With DFT-r2SCAN, we obtain for PdAu (I41/amd) an electrical resistivity of a square nanowire 8 nm wide at 300 K (r2SCAN) of 29.1 μΩ-cm. With r²SCAN+rVV10, we obtain for RaCd2As2 (I4/mmm) a volume per atom of 27.0 Å3/atom. With Boltzmann equation in PET-MAD, on a structure that the potential relaxed and DFT didn't, we obtain for CaB2O4 (C2/c) (temperature: 300) a relative coherence contribution to the lattice thermal conductivity at 300 K (BTE, machine-learned potential) of 8 %, a proportion of heat-carrying phonon scattering due to 4-phonon interactions at 300 K (Peierls-Boltzmann equation, machine-learning force field) of 18 % and a phonon mean free path at 50% cumulative lattice thermal conductivity at 300 K (BTE, machine-learning potential) of 5.7 nm. With r²SCAN, of the electrons alone, at long wavelengths, we obtain for NaBe4TaO7 (F-43m) a RI of 1.868 and a birefringence of 0.000. With PBEsol with the coupling to phonons, we obtain for ZrTaC2 (R-3m) a linear specific heat coefficient of 4.05 mJ/(mol K²). With r²SCAN+rVV10, we obtain for RbCd4As3 (R-3m) a mass per unit volume of 5.90 g cm⁻³, a cohesive energy (E_coh) of 2.25 eV per atom and a N(EF) of 0.01 per eV per atom. With DFT-PBEsol, we obtain for ordered Mg0.5Cd0.5Rh (Fm-3m) a ΔHf of -0.22 eV per atom. Calculations on Li3CrO3F (Pm-3m) with r²SCAN+U (remark: the magnetic order is undecided) yield a magnetization M of 0.00 Bohr magnetons per atom. Calculations on HfBeB (P-6m2) with DFT-PBE yield a mass per unit volume of 9.70 g cm⁻³, a ΔE vs. competing phases of -13 meV atom⁻¹, a cohesive energy (E_coh) of 6.07 eV per atom and a N(EF) of 0.33 per eV per atom. With r²SCAN+U+rVV10, we obtain for Hg2MoO4 (P2/c) a magnetization M of 0.00 Bohr magnetons per atom. With DFT-r2SCAN, we obtain for PtGeTe (Pca21) a magnetization M of 0.00 Bohr magnetons per atom. With DFT-HSE06, we obtain for BiSiO2N (P4mm) a calculated band gap of 1.68 eV. With HSE06+D3, we obtain for ZrICl (P21/m) a calculated band gap of 0.57 eV. Calculations on LiAgBr2 (Pmn21) with DFT-r2SCAN yield a maximum thickness-mode coupling k_t² for longitudinal bulk acoustic waves of 8.2 %, a maximum longitudinal piezoelectric coefficient d33 of 34.8 pC/N, a maximum longitudinal piezoelectric constant e33 of 0.36 C m⁻², a maximum longitudinal piezoelectric voltage coefficient of 498.2 mV m/N, a dh of 1.3 pC/N and a highest piezoelectric charge constant in shear of 49.8 pC/N. Calculations on GaHfSe2S (P3m1) (temperature: 300) with Boltzmann equation in PET-MAD, on a structure that the potential relaxed and DFT didn't yield a directionally averaged lattice contribution to the thermal conductivity at 300 K (MLFF + BTE) of 11.08 W m-1 K-1, a direction-averaged LTC in the isotopically pure limit at 300 K (MLP-based phonon BTE) of 11.58 W m-1 K-1, an avg. phonon linewidth/frequency (300 K, BTE, ML potential) of 1.9 %, a relative coherence contribution to the lattice thermal conductivity at 300 K (BTE, machine-learned potential) of 1 %, a proportion of heat-carrying phonon scattering due to 4-phonon interactions at 300 K (Peierls-Boltzmann equation, machine-learning force field) of 8 % and a phonon mean free path at 50% cumulative lattice thermal conductivity at 300 K (BTE, machine-learning potential) of 71.3 nm. Calculations on Ba5Hf3Sb2O15 (C2/m) with DFT-HSE06 yield a calculated minimum direct band gap of 3.54 eV. With DFT-r2SCAN, we obtain for YPtIn (P-62m) an rms group velocity of electrons at the Fermi energy of 3.78 10⁵ m/s. Calculations on Cs2HgO2 (I4/mmm) with DFT-HSE06 yield a calculated minimum direct band gap of 3.64 eV. Calculations on Ge4Ir2S5 (Cmc21) with a learned potential, on a structure that the potential relaxed and DFT didn't yield a V_MLIP (MLIP-relaxed geometry, not DFT-relaxed) of 17.75 Å3/atom, a MLFF formation energy E_form of the MLFF-optimised structure without DFT re-optimisation of -0.529 eV per atom and a machine-learned force field energy above the hull of competing phases (MLFF-optimised geometry, not optimised by DFT) of 20 meV atom⁻¹. With the Bethe-Salpeter equation (on r²SCAN's bands, from G0W0's gap), we obtain for behoite (Be(OH)2) (gap: G0W0) a calculated excitation energy of the lowest bright exciton (using the G0W0 quasiparticle gap) of 8.44 eV. Calculations on Li2GeSiO5 (Cm) with DFT-HSE06 yield a calculated band gap of 5.59 eV. Calculations on RbTlWO4 (C2/c) with DFT-r2SCAN yield a ΔHf of -2.06 eV per atom. With r²SCAN+D4, we obtain for BiI2Br (Immm) an electron band mass of 0.18 m0. Calculations on LaIr3Si2 (P6/mmm) with DFT-r2SCAN yield a highest zone-centre vibrational wavenumber excluding the longitudinal-optical (LO) shift of 427 cm-1, a lowest optical phonon frequency of 70 cm-1 and a vibrational frequency of lanthanum moving in phase with its own copies of 105 cm-1.